First-principles data

Compound	Symmetry	Case	Functional	Remark	Electron effective mass m* [m0]
monoclinic SnPbGe6Te8	Cm	-	r2SCAN	doubtful	0.23
rhombohedral ordered GaP0.2As0.8	R3m	-	LDA	doubtful: the gap is so narrow that the bands may be inverted	0.02
triclinic TiGeSi2N4O2	P1	-	PBEsol	doubtful	1.42
HfSiO4	Fmmm	-	PBE	-	0.76
triclinic TlTiAsSe5	P-1	-	AM05	-	0.71
ThSe3	P21/m	-	mBJ	-	0.50
tetragonal ordered Al0.5Ga0.5F3	P4/mmm	-	PBEsol	-	0.52
monoclinic YAlTaNbO8	P2	-	PBE	-	3.86
rhombohedral ScZnAlO4	R3m	-	PBE	-	0.43
rhombohedral ordered Rb0.5K1.5SeBr3Cl3	R3m	-	r2SCAN+D3(BJ)	doubtful	0.44
monoclinic ordered Sn0.375Ge0.625S0.5Se0.5	Pm	sheet, thickness of 2 layers	rev-vdW-DF2	-	0.26
rhombohedral B2NP	R3m	-	r2SCAN	-	0.40
tetragonal CsNaPdI2Br4	I-4m2	-	TPSS	-	0.17
Sn2GeZnO4	Pm	sheet, 2 layers	vdW-DF-cx	-	0.98
rhombohedral Be3ZnSSe3	R3m	-	PBE	-	0.42
ordered Sb2Se1.5Te0.75S0.75	-	sheet	LDA	-	0.28